Formula & Case & Functional & Remark & Result \\
\hline
β-Si3N4(10-10) surface with 4.5 NH2 and 4.5 NH groups per nm² & C atom (bonded to 3 H and Al; C-Al 2.01 Å; one of 2 alike) of intact adsorbed AlMe3, adsorbed at an areal density of 0.76/nm² & PBEsol ΔSCF on r²SCAN+rVV10 geometries & not checked against measurements & C 1s photoelectron binding-energy shift ΔEb, taking C bonded to 3 H and Al in gaseous (CH3)3Al as zero -2.04 eV \\
clean In0.5Ga0.5As(110) surface & C atom (bonded to 2 C and N) of intact adsorbed aniline, adsorbed at an areal density of 0.69/nm² & r²SCAN ΔSCF on r²SCAN+rVV10 geometries & not checked against measurements; the alloy is an ordered stand-in; less sure, as electrons probably drifted into a level that the hole pulls down & C 1s BE shift from C bonded to N and 2 C in aniline vapor -0.32 eV; final-state (screening) part of the C 1s shift (relative to C bonded to N and 2 C in gaseous aniline) -1.80 eV \\
pristine copper (111) substrate & C atom (bonded to 4 Cl) of intact adsorbed CCl4, adsorbed at an areal density of 1.14/nm² & RPBE ΔSCF on r²SCAN+rVV10 geometries & not checked against measurements; at best metastable, as a reacted form is lower & EB(C 1s) + Φ(adsorbate-free surface) − EB(C 1s of C bonded to 4 Cl in gas-phase CCl4) -3.47 eV \\
SiO2/4H-SiC(1-100) & added C atom (bonded to 3 C at 1.41 to 1.55 Å; 0.9 Å into the 4H-SiC from the interface) at interstitial C (charge 0; 0.9 Å into the 4H-SiC from the interface) in a stack & r²SCAN ΔSCF on HSE06 geometries & atoms' shifts narrowly missed their lab check; one small model of the interface; includes a wider rearrangement of the stack; atoms move off their sites & C 1s CLS vs. the mean BE inside defect-free 4H-SiC 2.35 eV \\
low-cristobalite SiO2 (101) facet terminated by single silanols at 4.9/nm² & C atom (in a molecule with no bond to the surface; bonded to H and 2 C; one of 2 alike) of intact adsorbed Pd(acac)2, adsorbed at an areal density of 0.61/nm² & HSE06 ΔSCF on r²SCAN+rVV10 geometries & not checked against measurements & core-level C 1s binding-energy shift (relative to C bonded to H and 2 C in gaseous Pd(acac)2) 0.49 eV \\
pristine p(2×2)-reconstructed Ge(100) with buckled dimers & C atom (bonded to 3 H and N; one of 8 alike) of intact adsorbed Hf(NMe2)4, adsorbed at an areal density of 0.78/nm² & HSE06 ΔSCF on r²SCAN+rVV10 geometries & not checked against measurements & carbon 1s core-electron binding-energy shift relative to C bonded to 3 H and N in gaseous Hf(NMe2)4, averaged over 8 such atoms -0.07 eV \\
am-Al2O3 with a surface F concentration of 7.2 at./nm² & C atom (bonded to H and 2 C; one of 3 alike) of intact adsorbed pyridine, adsorbed at an areal density of 0.90/nm² & r²SCAN ΔSCF on r²SCAN+rVV10 geometries & not checked against measurements; one small patch, and a learned potential made the glass; the surface is metastable, as it has a lower form & C 1s XPS binding-energy shift relative to C bonded to H and 2 C in pyridine vapour, averaged over 3 such atoms 1.24 eV; initial-state part of the C 1s shift (relative to C bonded to H and 2 C in gaseous pyridine, a mean over 3 such atoms) 1.98 eV; final-state (screening) part of the C 1s shift (relative to C bonded to H and 2 C in gaseous pyridine, a mean over 3 such atoms) -0.74 eV \\
clean Cu2O(111) surface & C atom (in C8H21N2Si; bonded to 3 H and C; one of 4 alike) of reacted SiH2(NEt2)2 (split into C8H21N2Si (on Cu and O) and H (on Cu)), adsorbed at an areal density of 0.81/nm² & r²SCAN ΔSCF on r²SCAN+rVV10 geometries & not checked against measurements; another termination may be more stable; the surface is metastable, as it has a lower form; includes a rearrangement of the slab; other products may be lower & carbon 1s binding-energy shift relative to gas-phase SiH2[N(C2H5)2]2 C bonded to 3 H and C 0.34 eV; initial-state part of the C 1s shift (relative to C bonded to 3 H and C in gaseous SiH2(NEt2)2) 1.37 eV; final-state (screening) part of the C 1s shift (relative to C bonded to 3 H and C in gaseous SiH2(NEt2)2) -1.03 eV \\